[rev-vdW-DF2] PtPdGeSi(100) slab (space group Pmn21, orthorhombic), 3.6 Å thin film: density of states within about 0.2 eV of the Fermi level = 0.564 states/eV per atom
[PBE] NiCuAl2 (space group P4/mmm): density of states within about 0.2 eV of the Fermi level = 0.228 states/eV per atom, mean Fermi velocity = 9.206 10⁵ m/s
[r2SCAN] LiMoC2 (space group R-3m), (11-20) surface, 6.1 Å film: density of states within about 0.2 eV of the Fermi level = 0.191 states/eV per atom
[PBEsol] RuIr (space group R-3m), (11-20) surface, 6.7 Å film: density of states within about 0.2 eV of the Fermi level = 1.339 states/eV per atom
[PBE] ordered In0.25Al0.75(0001) slab (space group P63/mmc, hexagonal), 10.3 Å thin film (remark: doubtful): density of states within about 0.2 eV of the Fermi level = 0.553 states/eV per atom
[LDA] Mo3W4(001) slab (space group I4/mmm, tetragonal), 11.0 Å thin film (remark: doubtful): density of states within about 0.2 eV of the Fermi level = 0.866 states/eV per atom
[WC] CoSi2, (111)-oriented film, roughly 12 Å in thickness, outermost Si sites occupied by Ti (remark: doubtful): density of states within about 0.2 eV of the Fermi level = 0.772 states/eV per atom
[PBEsol] ZrTiGe2Si2 (space group C2), (100) surface, 8.7 Å film: density of states within about 0.2 eV of the Fermi level = 0.518 states/eV per atom